Computed values

At the r²SCAN level, the scandium zirconium nickel silicide ScZrNiSi$_2$ in #12 shows a second-order elastic constant C$_{46}$ of 17.4 GPa. According to r²SCAN, PrPS in #62 has a m$_e$* of 0.33 mₑ. According to r²SCAN, intermetallic Zr$_3$Cu$_2$Al$_4$ in #12 has a Cu–Al nearest-neighbor distance of 2.41 angstrom and a Zr–Al nearest-neighbor distance of 2.91 angstrom. At the r²SCAN level, intermetallic Sr$_2$CaPt in #62 shows a B$_0$ of 26 GPa. According to r²SCAN, intermetallic Li$_2$MgPd$_4$Al in #166 has a L* (CIELAB colour) of 84, an a* value of 0.00, a CIELAB b* of 5 and a metric chroma C*$_{ab}$ of 5. According to r²SCAN, the lithium magnesium plutonium selenide Li$_2$MgPuSe$_4$ in #10 has a Mg–Se nearest-neighbor distance of 2.76 angstrom, a Li–Se nearest-neighbor distance of 2.77 angstrom and a Pu–Se nearest-neighbor distance of 2.77 angstrom. According to r²SCAN, the manganese nickel ruthenium germanide MnNiRuGe in #216 has a reflection dip wavelength λ$_{dip}$ of 390 nm and a reflectance at the dip minimum of 42 %. According to r²SCAN, Pd7Cu4Ga in P-3m1 has a product of resistivity and electron mean free path along the least favourable axis of 14.8 ×10⁻¹⁶ Ω m².